single Co adatom on one layer of pseudomorphic Ta on Mo(110) / DFT (PBEsol) (remark: not checked against measurements; functionals disagree on its spin; the added element's arrangement is assumed) / hopping diffusion barrier in the easiest direction 0.619 eV
a-InGaZnO4, O atom (bonded to 1 In, 1 Ga and 1 Zn at 1.84 to 2.13 Å) (the higher in coupling of 2 such), sample 5, generated by quenching, no defect introduced / r2SCAN with semicore states (remark: such values missed their lab check; a learned potential made the glass) / quadrupole coupling C_Q of ¹⁷O 3.94 MHz
reaction CoCp(CO)2* → Co(cyclo[CCHCHCHCH])(CO)2* + H* on Si-terminated CoSi2(111) precovered with 1.3 Co(Cp) per nm², 1.49 nm² surface supercell / harmonic transition-state theory on rev-vdW-DF2 (remark: this method missed its lab check on clean surfaces' barriers; an adsorbed state may be short-lived) / log10 of the forward rate constant in s⁻¹ (200 °C) 6.8 / log10 of the forward rate constant in s⁻¹ (300 °C) 7.8 / log10 of the forward rate constant in s⁻¹ (400 °C) 8.5
polar orthorhombic (Pca21) HfO2 with La on 6.25% of the cation sites and Ta on 6.25% of the cation sites, no applied stress, one SQS realization with cell contents Hf28La2Ta2O64 / r2SCAN+rVV10 (remark: not checked against measurements) / lattice constant a 5.255 Å / lattice constant b 5.058 Å / lattice constant c 5.079 Å
cyclo[C(CH2CH3)(O)CHCHCHCH]* → EtCp* + O* on Co(0001) / optB88-vdW//rev-vdW-DF2 (remark: the same calculation in rev-vdW-DF2 missed its lab check) / activation barrier from the adsorbed reactant 0.30 eV
two-atom system of uncharged N and Ba in free space, lowest electronic state found, unrestricted calculation / scalar-relativistic r2SCAN / expectation value of S² (0.2 Å apart) 3.75 / expectation value of S² (0.25 Å apart) 3.75 / expectation value of S² (0.3 Å apart) 0.75 / expectation value of S² (0.35 Å apart) 0.75 / expectation value of S² (0.4 Å apart) 0.76 / expectation value of S² (0.45 Å apart) 0.76
the reaction C2H5* + O* → CH3CH* + OH* on Ru(10-11) / optB88-vdW//rev-vdW-DF2 (remark: not checked against measurements) / reaction energy (each species adsorbed separately) 0.12 eV
α-cristobalite SiO2(101) surface with 4.9 single silanol groups per nm², ordered monolayer of the silanetriol C4H12O3Si (O-H* + R-Si(OH)3 → O-Si(OH)2R* + H2O, R = butyl), molecules packed at 2.45 per nm², 1 to a cell / optB88-vdW on rev-vdW-DF2 geometries (remark: this kind of calculation missed its lab check; such changes were mostly too negative; the silanes aren't cross-linked) / change in work function on coating (the step in the vacuum level, with no band bending) -0.03 eV
hydroxylated m-HfO2(001) with 7.6 bridging OH/nm², band of the bend of OH bonded to two Hf (the 2nd highest in wavenumber of 3 such; one mode per cell) at the reacting site before the step O-H* + SiMe3(NMe2) → O-SiMe3* + HNMe2, 1.1 nm² supercell / rev-vdW-DF2 (remark: not checked against measurements) / infrared intensity (per cell, field normal to the surface) 13 km/mol
gas-phase dissociative electron attachment e⁻ + MgCl(OSiMe3) → MgCl + OSiMe3⁻ / B2GP-PLYP-D3(BJ)//ωB97X-D3(BJ) (remark: not checked against measurements) / thermochemical threshold energy at 0 K 2.02 eV
doubly H-occupied O vacancy in amorphous indium gallium zinc oxide (In:Ga:Zn = 3:1:1), site mean / DD-PBE0 + transition-state theory with r2SCAN prefactors (remark: a learned potential made the glass; not checked against measurements) / log10 of the lowest-barrier hop's rate per second (charge 0, H moves among the metals, at 100 °C) 4.9 / log10 of the lowest-barrier hop's rate per second (charge 0, H moves among the metals, at 250 °C) 7.3 / log10 of the lowest-barrier hop's rate per second (charge 0, H moves among the metals, at 400 °C) 8.5
gaseous AsS, name: arsenic monosulfide / ωB97X-D3(BJ) / Hirshfeld charge on the As atom 0.16 e / Hirshfeld charge on the S atom -0.16 e / Hirshfeld spin population on the As atom 0.71 / Hirshfeld spin population on the S atom 0.29